Calculated properties

PBEsol ΔSCF on r2SCAN+rVV10 geometries gives a Si atom (in Cl3Si; bonded to 3 Cl, and to N of the surface) of the adsorbed product of the step N-H* + SiCl4 → N-SiCl3* + HCl on β-Si3N4 (0001) facet functionalized with NH2 at 6.0/nm² and NH at 6.0/nm² (adsorbate coverage of 0.67 per nm²) (remark: not checked against measurements; the product may have lower forms) a Si 2p3/2 binding energy shift relative to Si bonded to 4 Cl in gas-phase SiCl4 of -2.83 eV.

RPBE ΔSCF on r2SCAN+rVV10 geometries gives a Si atom (in SiH; bonded to H, and to 3 Ru of the surface) of reacted SiH2 (split into SiH (on Ru) and H (on Ru)) on clean Ru(0001) surface (adsorbate coverage of 0.99 per nm²) (remark: not checked against measurements; other products may be lower) a ΔEB(Si 2p3/2) relative to Si bound to 2 H in SiH2(g), with the adsorbate-free work function φ added to the Fermi-referenced EB of -4.59 eV.

r2SCAN ΔSCF on r2SCAN+rVV10 geometries predicts that a Si atom (in C3H9OSi; bonded to O and 2 C, and to O of the surface) of the adsorbed product of the step O-H* + SiMe3(OMe) → O-SiMe2(OMe)* + CH4 on amorphous SiO2 with 4.1 OH per nm² (coverage 0.69 per nm²) (remark: not checked against measurements; one small patch, and a learned potential made the glass; the surface is metastable, as it has a lower form; the product may have lower forms) has a core-level Si 2p3/2 binding-energy shift (relative to Si bonded to O and 3 C in gaseous SiMe3(OMe)) of 1.05 eV, an initial-state part of the Si 2p3/2 shift (relative to Si bonded to O and 3 C in gaseous SiMe3(OMe)) of 1.52 eV and a final-state (screening) part of the Si 2p3/2 shift (relative to Si bonded to O and 3 C in gaseous SiMe3(OMe)) of -0.47 eV.

PBEsol ΔSCF on r2SCAN+rVV10 geometries gives a Si atom (in SiH3; bonded to 3 H, and to 3 Mo of the surface) of the adsorbed product of the step SiH3(NiPr2) → SiH3* + NiPr2* on bare Mo(110) (coverage 0.89 per nm²) (remark: not checked against measurements; the product may have lower forms) a Si 2p3/2 core-electron binding energy shift (ΔCEBE) relative to Si attached to 3 H and N in an isolated SiH3(NiPr2) molecule, once the adsorbate-free surface's work function is added of -1.84 eV.

r2SCAN ΔSCF on r2SCAN+rVV10 geometries predicts that a Si atom (in a molecule with no bond to the surface; bonded to 3 H and Si; one of 2 alike) of intact adsorbed Si2H6 on bare amorphous InGaZnO4 substrate (adsorbate coverage of 0.86 per nm²) (remark: not checked against measurements; one small patch, and a learned potential made the glass; at best metastable, as a reacted form is lower) has a Si 2p3/2 binding energy shift relative to Si bonded to 3 H and Si in gas-phase Si2H6 of -0.65 eV, an initial-state Si 2p3/2 CLS vs. Si with 3 H and one Si as nearest neighbors in Si2H6 vapor of 0.67 eV and a ΔBE_final-state(Si 2p3/2) vs. Si bonded to 3 H and Si in Si2H6(g) of -1.32 eV.

r2SCAN ΔSCF on r2SCAN+rVV10 geometries predicts that a Si atom (in C6H16NSi; bonded to 2 H and N, and to Si of the surface) of reacted SiH3(NiPr2) (split into C6H16NSi (on Si) and H (on Si)) on clean (100) surface of silicon with p(2×2) ordering of buckled dimers (adsorbate coverage of 0.85 per nm²) (remark: not checked against measurements; other products may be lower) has a chemical shift of the silicon 2p3/2 binding energy relative to silicon bound to 3 H and N in SiH3(NiPr2) vapour of -0.33 eV, an initial-state part of the Si 2p3/2 shift (relative to Si bonded to 3 H and N in gaseous SiH3(NiPr2)) of 2.13 eV and a final-state (screening) part of the Si 2p3/2 shift (relative to Si bonded to 3 H and N in gaseous SiH3(NiPr2)) of -2.46 eV.

HSE06 ΔSCF on r2SCAN+rVV10 geometries predicts that a Si atom (in SiH2; bonded to 2 H, and to Si and Ge of the surface) of reacted SiH2 (inserted into a surface Ge-Si bond) on (2×1)-reconstructed Si0.5Ge0.5(100) with each dimer atom capped by a single H (adsorbate coverage of 0.82 per nm²) (remark: not checked against measurements; one random arrangement of the alloy; other products may be lower) has a Si 2p3/2 binding energy shift relative to Si bonded to 2 H in gas-phase SiH2 of -3.83 eV.

r2SCAN ΔSCF on r2SCAN+rVV10 geometries predicts that a Si atom (bonded to N and 3 C) of intact adsorbed SiMe3(NMe2) on clean Cu(111) surface (adsorbate coverage of 1.14 per nm²) (remark: not checked against measurements; the hole is probably overscreened in this small cell) has a core-level Si 2p3/2 binding-energy shift (relative to Si bonded to N and 3 C in gaseous SiMe3(NMe2), after adding the adsorbate-free surface's work function) of 0.06 eV and a final-state (screening) part of the Si 2p3/2 shift (relative to Si bonded to N and 3 C in gaseous SiMe3(NMe2), after adding the adsorbate-free surface's work function) of -1.62 eV.

r2SCAN ΔSCF on r2SCAN+rVV10 geometries predicts that a Si atom (bonded to 4 Cl, and to O of the surface) of intact adsorbed SiCl4 on hydroxylated monoclinic HfO2(-111) surface (2.3 terminal OH/nm², 2.3 bridging OH/nm²) (adsorbate coverage of 0.76 per nm²) (remark: not checked against measurements; at best metastable, as a reacted form is lower) has a Si 2p3/2 binding energy shift relative to Si bonded to 4 Cl in gas-phase SiCl4 of -1.34 eV, a Si 2p3/2 XPS shift due to initial-state effects, relative to Si with 4 bonded Cl neighbors in SiCl4 vapor of -0.11 eV and a screening contribution to the Si 2p3/2 binding energy shift with respect to Si bound to 4 Cl atoms in gaseous SiCl4 of -1.23 eV.

r2SCAN ΔSCF on r2SCAN+rVV10 geometries gives a Si atom (in Cl2HSi; bonded to H and 2 Cl, and to Ni of the surface) of reacted SiHCl3 (split into Cl2HSi (on Ni) and Cl (on Al and Ni)) on bare NiAl (110) substrate (adsorbate coverage of 1.08 per nm²) (remark: not checked against measurements; other products may be lower) a ΔBE(Si 2p3/2) vs. Si bonded to H and 3 Cl in SiHCl3(g) (adsorbate-free surface work function added) of -3.71 eV, an initial-state part of the Si 2p3/2 shift (relative to Si bonded to H and 3 Cl in gaseous SiHCl3, after adding the adsorbate-free surface's work function) of -0.80 eV and a final-state (screening) part of the Si 2p3/2 shift (relative to Si bonded to H and 3 Cl in gaseous SiHCl3, after adding the adsorbate-free surface's work function) of -2.91 eV.

r2SCAN ΔSCF on r2SCAN+rVV10 geometries predicts that a Si atom (in SiH; bonded to H, and to 3 Rh of the surface) of reacted SiH4 (split into SiH (on Rh) and 3 × H (on Rh)) on clean Rh(111) surface (adsorbate coverage of 1.01 per nm²) (remark: not checked against measurements; other products may be lower) has a ΔEB(Si 2p3/2) relative to Si bound to 4 H in SiH4(g), with the adsorbate-free work function φ added to the Fermi-referenced EB of -2.87 eV, an initial-state Si 2p3/2 binding energy shift (vs. Si bound to 4 H in gaseous SiH4, work function of the adsorbate-free surface added) of 1.17 eV and a core-hole screening part of ΔEB(Si 2p3/2) relative to Si coordinated by 4 H in SiH4(g), with the adsorbate-free work function Φ added of -4.04 eV.

PBEsol ΔSCF on r2SCAN+rVV10 geometries gives a Si atom (in C4H12NSi; bonded to 2 H and N, and to O of the surface) of the adsorbed product of the step O-H* + SiH2(NHtBu)2 → O-SiH2(NHtBu)* + tBuNH2 on hydroxylated α-Al2O3(0001), with 15.3 bridging OH per nm² (coverage 0.73 per nm²) (remark: not checked against measurements; the product may have lower forms) a core-level Si 2p3/2 binding-energy shift (relative to Si bonded to 2 H and 2 N in gaseous SiH2(NHtBu)2) of -0.74 eV.

RPBE ΔSCF on r2SCAN+rVV10 geometries gives a Si atom (bonded to 4 Cl) of intact adsorbed SiCl4 on Ir(111)-(2×2) with 0.25 ML of O in fcc sites (adsorbate coverage of 0.98 per nm²) (remark: not checked against measurements; at best metastable, as a reacted form is lower) a ΔEB(Si 2p3/2) relative to Si bound to 4 Cl in SiCl4(g), with the adsorbate-free work function φ added to the Fermi-referenced EB of -1.41 eV.

RPBE ΔSCF on r2SCAN+rVV10 geometries predicts that a Si atom (in SiH; bonded to H, and to 3 Co of the surface) of reacted SiH2I2 (split into SiH (on Co), H (on Co) and 2 × I (on Co)) on clean Co(0001) surface (adsorbate coverage of 1.19 per nm²) (remark: not checked against measurements; other products may be lower) has a vacuum-referenced Si 2p3/2 binding-energy shift (work function of the adsorbate-free surface added) vs. gas-phase SiH2I2 (Si bonded to 2 H and 2 I) of -4.06 eV.

RPBE ΔSCF on r2SCAN+rVV10 geometries predicts that a Si atom (bonded to 2 H and I, and to Si of the surface) of intact adsorbed SiH2I2 on clean NiSi(010) slab (Miller indices referred to the Pnma cell with b shortest) (adsorbate coverage of 0.89 per nm²) (remark: not checked against measurements; the thin slab distorts; the surface is metastable, as it has a lower form; partly dissociated, with a bond stretched by over 18%; at best metastable, as a reacted form is lower) has a vacuum-referenced Si 2p3/2 binding-energy shift (work function of the adsorbate-free surface added) vs. gas-phase SiH2I2 (Si bonded to 2 H and 2 I) of -2.90 eV.

PBEsol ΔSCF on r2SCAN+rVV10 geometries gives a Si atom (in SiH; bonded to H, and to 4 W of the surface) of reacted SiH2I2 (split into SiH2 (on W) and 2 × I (on W)) on clean W(110) surface (adsorbate coverage of 0.88 per nm²) (remark: not checked against measurements; other products may be lower) a vacuum-referenced Si 2p3/2 binding-energy shift (work function of the adsorbate-free surface added) vs. gas-phase SiH2I2 (Si bonded to 2 H and 2 I) of -3.48 eV.

HSE06 ΔSCF on r2SCAN+rVV10 geometries gives a Si atom (in C3H9Si; bonded to 3 C, and to O of the surface) of the adsorbed product of the step SiMe3(NMe2) → SiMe3* + NMe2* on bare anatase TiO2(101) (coverage 0.86 per nm²) (remark: not checked against measurements; the product may have lower forms) a Si 2p3/2 binding energy minus that of Si coordinated by one N and 3 C in gas-phase N-(trimethylsilyl)dimethylamine of 0.50 eV.

RPBE ΔSCF on r2SCAN+rVV10 geometries predicts that a Si atom (bonded to 2 H and 2 I) of intact adsorbed SiH2I2 on bare RuAl (110) substrate (adsorbate coverage of 1.00 per nm²) (remark: not checked against measurements; at best metastable, as a reacted form is lower) has a vacuum-referenced Si 2p3/2 binding-energy shift (work function of the adsorbate-free surface added) vs. gas-phase SiH2I2 (Si bonded to 2 H and 2 I) of -2.22 eV.

r2SCAN ΔSCF on r2SCAN+rVV10 geometries predicts that a Si atom (in C3H9Si; bonded to 3 C, and to O of the surface) of the adsorbed product of the step O-H* + SiMe3(NMe2) → O-SiMe3* + HNMe2 on OH/H-terminated GaAs(110) (one OH on each top-layer Ga, one H on each top-layer As) (adsorbate coverage of 0.74 per nm²) (remark: not checked against measurements; the surface is metastable, as it has a lower form; the product may have lower forms) has a Si 2p3/2 binding energy minus that of Si coordinated by one N and 3 C in gas-phase N-(trimethylsilyl)dimethylamine of -0.76 eV, an initial-state part of the Si 2p3/2 shift (relative to Si bonded to N and 3 C in gaseous SiMe3(NMe2)) of 0.38 eV and a final-state (screening) part of the Si 2p3/2 shift (relative to Si bonded to N and 3 C in gaseous SiMe3(NMe2)) of -1.14 eV.

PBEsol ΔSCF on r2SCAN+rVV10 geometries gives a Si atom (in C3H9Si; bonded to 3 C, and to O of the surface) of the adsorbed product of the step SiMe3(NMe2) → SiMe3* + NMe2* on pristine bixbyite-type In2O3(111) (adsorbate coverage of 0.56 per nm²) (remark: not checked against measurements; the product may have lower forms) a Si 2p3/2 binding energy minus that of Si coordinated by one N and 3 C in gas-phase N-(trimethylsilyl)dimethylamine of -0.01 eV.

RPBE ΔSCF on r2SCAN+rVV10 geometries gives a Si atom (in Cl2HSi; bonded to H and 2 Cl, and to Ti of the surface) of reacted SiHCl3 (split into Cl2HSi (on Ti) and Cl (on Ti)) on bare TiN (100) substrate (adsorbate coverage of 0.86 per nm²) (remark: not checked against measurements; other products may be lower) a ΔBE(Si 2p3/2) vs. Si bonded to H and 3 Cl in SiHCl3(g) (adsorbate-free surface work function added) of -5.58 eV.

RPBE ΔSCF on r2SCAN+rVV10 geometries predicts that a Si atom (in SiH3; bonded to 3 H, and to Co of the surface) of reacted SiH4 (split into SiH3 (on Co) and H (on Co and Si)) on CoSi2(111) (bare, Si-Co-Si termination) (adsorbate coverage of 0.91 per nm²) (remark: not checked against measurements; other products may be lower) has a ΔEB(Si 2p3/2) relative to Si bound to 4 H in SiH4(g), with the adsorbate-free work function φ added to the Fermi-referenced EB of -2.82 eV.

r2SCAN ΔSCF on r2SCAN+rVV10 geometries gives a Si atom (bonded to 2 H and 2 N, and to Si of the surface) of intact adsorbed SiH2(NEt2)2 on bare C54-TiSi2(001) (coverage 0.64 per nm²) (remark: not checked against measurements; the thin slab distorts; the surface is metastable, as it has a lower form; partly dissociated, with a bond stretched by over 18%) a core-level Si 2p3/2 binding-energy shift (relative to Si bonded to 2 H and 2 N in gaseous SiH2(NEt2)2, after adding the adsorbate-free surface's work function) of -2.27 eV, an initial-state part of the Si 2p3/2 shift (relative to Si bonded to 2 H and 2 N in gaseous SiH2(NEt2)2, after adding the adsorbate-free surface's work function) of 0.58 eV and a final-state (screening) part of the Si 2p3/2 shift (relative to Si bonded to 2 H and 2 N in gaseous SiH2(NEt2)2, after adding the adsorbate-free surface's work function) of -2.85 eV.